{"compound": "WF6 adsorbed on bare tetragonal SrTiO3(001), TiO2-ended", "system": "coverage 0.83 per nm², intact", "method": "r²SCAN+rVV10", "remark": "the real surface's reconstruction is left out; at best metastable, as a reacted form is lower in r2SCAN+rVV10", "shortest bond from adsorbate F to surface Ti [Å]": 1.97, "shortest bond from adsorbate W to surface O [Å]": 1.85, "largest change in W-F bond length on adsorption [Å]": 0.262}